crystal, system, method, remark, result
Si-for-Ti substitution in the TiN(001)/a-HfO₂/TiN(001) stack, "in the electrode's outer plane at interface 1, at a site bonded to 5 N + 1 O, 8.6×10¹³ per cm²", DFT (PBEsol), one site in one model; not checked against measurements, formation energy E_f with EF set by the electrode (Si and hcp Ti references) 3.50 eV
H interstitial in a stack of amorphous Al₂O₃ between two TiN(001) electrodes with 5.2 more O per nm², "3.2 Å inside the electrode from interface 1, 8.6×10¹³ per cm²", DFT (r2SCAN), one site in one model; not checked against measurements, "E_form (EF = electrode Fermi level, μ referenced to molecular H₂) 2.32 eV"